Simulation summary

At the r²SCAN level, a Σ3(112) grain boundary in Ir with B in hole 1, in a 2-fold cell shows a mean segregation energy ΔE_seg per point defect of -1.67 eV, a grain boundary energy of 0.208 J/m2, a volume expansion per unit boundary area of 0.340 Å and a GB resistance-area product (RA) of 0.5176 fΩ m².

According to CCSD(T) at the basis limit, the Ga(PH₂) + H₃Ge–Cl insertion reaction has a binding energy (BE) of the intermediate complex of 21.54 kJ mol⁻¹, an energy of the insertion transition state relative to the free reactants of 43.06 kJ mol⁻¹ and a reaction energy ΔE of -141.54 kJ mol⁻¹.

At the PET-MAD (a learned potential) level, a Σ5 (310) grain boundary in tungsten with chlorine replacing the host atom at the spacious site shows a mean segregation energy ΔE_seg per point defect of -3.48 eV, a grain boundary energy of -1.36 J/m2 and a volume expansion per unit boundary area of 1.10 Å.

At the PET-MAD (a learned potential) level, Si hopping along O-Si⁴⁺-O at a Si(111)/SiO2 interface, model A (around 3: Si-O-Si 117° and 130°) shows a formation energy referenced to the atom in crystalline Si of 3.83 eV and a reaction energy of the hop of 0.374 eV.

At the PET-MAD (a learned potential) level, O₂ on (110)-oriented niobium with an oxygen adlayer of 3/4 monolayer shows an Ea for O₂ dissociation of 0.00 eV and a ΔE for dissociative adsorption of O₂ of -10.1 eV.

According to LDA (CP2K, on a learned potential's structure), the clean Cu Σ3(112) GB has a GB resistance-area product (RA) of 0.1049 fΩ m².

According to HSE06, O hopping along O-Si⁴⁺-O in amorphous SiO2, model A (around 3: Si-O-Si 119° and 126°) has a formation energy referenced to the atom in crystalline Si of 4.31 eV and a migration barrier of 1.40 eV.

At the kinetic Monte Carlo on r2SCAN (our DFT code) level, the ruthenium (0001) surface with adsorbed O from an O₂ exposure of 7 × 10⁻⁶ Torr·s at 400 K shows a θO of 0.21 ML.

According to r2SCAN (VASP, relaxed), substitutional Al on Ge site 3, coordinated by 2 Ti, 1 Ge and 2 Si, in atomic layer 1 of the Si₀.₅Ge₀.₅/amorphous Ti₀.₃₃(Si,Ge)0.67 interface (sample 3) has an impurity segregation energy from the bulk of -0.61 eV, a ΔΦBn of 0.244 eV and a V_doped − V_undoped of 0.0228 Å³.

At the LDA (SIESTA, on a learned potential's structure, basis: double-ζ polarised, mesh ang: 28, reach ang: 12, transmission mesh ang: 130) level, a Σ5(310) grain boundary in copper with sulfur replacing the host atom at the small-volume site shows a GB resistance-area product (RA) of 0.7689 fΩ m².

At the PET-MAD (a learned potential) level, P hopping along Si³⁺-O-Si⁴⁺ at a thick rough Si(001)/SiO2 interface, model E (across 7: Si-O-Si 129°) shows a formation energy referenced to the atom in crystalline Si of 3.52 eV and a migration barrier of 1.00 eV.

According to r²SCAN, the Cu Σ13(510) GB with interstitial C at site 1 and substitutional C at the large-volume site has a mean segregation energy ΔE_seg per point defect of -1.17 eV, a grain boundary energy of -0.194 J/m2, a volume expansion per unit boundary area of 0.853 Å and a GB resistance-area product (RA) of 0.6731 fΩ m².

According to LDA (CP2K, unrelaxed, basis: double-ζ polarised), the Σ13(510) boundary of Mo with C occupying interstitial position 1 has a GB resistance-area product (RA) of 0.6279 fΩ m².

At the CCSD(T) (PySCF, jul-cc-pV(D+d)Z) level, the formation of H₃C–Al(CH₃)–SiH₂Cl from Al(CH₃) and H₃C–SiH₂Cl by insertion shows an energy of the insertion transition state relative to the free reactants of 123.02 kJ mol⁻¹, a reaction energy ΔE of -85.19 kJ mol⁻¹ and a S–T gap of the attacking species of 198.09 kJ mol⁻¹.

At the PET-MAD (a learned potential) level, an oxygen adlayer on Al(111) with the second metal layer replaced by Os shows an adsorption energy of atomic oxygen at 1/4 monolayer coverage of -5.56 eV, a differential O adsorption energy from 1/4 to 1/2 ML of -5.62 eV, a differential O adsorption energy from 1/2 to 1 ML of -6.36 eV and a wavenumber of the perpendicular mode of adsorbed O at 1/4 ML of 395 cm⁻¹.

At the PET-MAD (a learned potential) level, Al hopping along O-Si⁴⁺-O in amorphous SiO2, model B (around 27: Si-O-Si 128° and 129°) shows a reaction energy of the hop of 0.307 eV and a migration barrier of 0.954 eV.

At the r²SCAN level, the aluminum dopant replacing silicon at film site 7, next to 6 Ti and 2 Si atoms, in sample 1 of an amorphous Ti₀.₅₀Si₀.₅₀ contact to silicon shows a V_doped − V_undoped of 2.19 Å³, an energy change remaining after removal of the dopant of 0.00042 eV and an abs(ΔV) remaining after removal of the dopant of 0.17 Å³.

At the PET-MAD (a learned potential) level, O* on the Hf monolayer of Hf/Pt/Pd(111) with +2.2% applied strain shows an adsorption energy of atomic oxygen at 1/4 monolayer coverage of -6.15 eV, a differential O adsorption energy from 1/4 to 1/2 ML of -5.62 eV, a differential O adsorption energy from 1/2 to 1 ML of -5.68 eV and a wavenumber of the perpendicular mode of adsorbed O at 1/4 ML of 564 cm⁻¹.

At the r²SCAN level, a-Ti₀.₃₃Si₀.₆₇/Si interface model 4 with In_Si in plane 2 (site 2, 4 Si in the first shell) shows a V_doped − V_undoped of 5.19 Å³, an energy change remaining after removal of the dopant of 0.0013 eV and an abs(ΔV) remaining after removal of the dopant of 0.12 Å³.

According to a tunnelling model on HSE06 + spin-orbit coupling, the arsenic dopant replacing silicon at film site 5, next to 7 Ti and 1 Si atoms, in sample 4 of an amorphous Ti₀.₅₀Si₀.₅₀ contact to silicon has a log10(contact resistivity in ohm-cm²) of -9.36.

According to r2SCAN (VASP, relaxed), a-Ti₀.₃₃Si₀.₆₇/Si interface model 1 with P_Si in plane 5 (site 1, 4 Si in the first shell) has an impurity segregation energy from the bulk of -0.35 eV, a ΔΦBn of -0.998 eV and a V_doped − V_undoped of -0.693 Å³.

According to PET-MAD (a learned potential), the second variant of the (101̄4) grain boundary in ruthenium with one carbon atom in each of interstices 1, 2 and 3 has a mean segregation energy ΔE_seg per point defect of -0.626 eV, a grain boundary energy of 0.511 J/m2 and a volume expansion per unit boundary area of 0.746 Å.

According to r²SCAN, the clean Mo Σ3(111) GB has a grain boundary energy of 2.06 J/m2, a volume expansion per unit boundary area of 0.283 Å and a GB resistance-area product (RA) of 0.748 fΩ m².

At the r2SCAN (VASP, unrelaxed, k points: 4, spin orbit: False) level, P for Si in plane 1 (site 1, with 2 Pt and 2 Si as neighbours) at a contact of amorphous Pt0.50Si0.50 on Si, sample 3 shows an impurity segregation energy from the bulk of -0.85 eV and a ΔΦBn of -0.178 eV.